DFT results

Y3Pt4Ge4 (Immm, No. 71) by DFT (r2SCAN) → interband ε2 (0.5 eV) 18, interband ε2 (0.75 eV) 17, interband ε2 (1 eV) 14, interband ε2 (1.25 eV) 12, interband ε2 (1.5 eV) 14, interband ε2 (2 eV) 20
ZrTiRh2 (Cmcm, No. 63) by DFT (r2SCAN) → interband ε2 (3 eV) 22, interband ε2 (5 eV) 12
NbAl (P4/mmm, No. 123) by DFT (r2SCAN) → interband ε2 (0.5 eV) 74, interband ε2 (0.75 eV) 44, interband ε2 (1 eV) 31, interband ε2 (1.25 eV) 24, interband ε2 (1.5 eV) 21, interband ε2 (2 eV) 17
RhPtZn4Si2 (P-6m2, No. 187) by DFT (r2SCAN) → interband ε2 (3 eV) 15, interband ε2 (5 eV) 9.6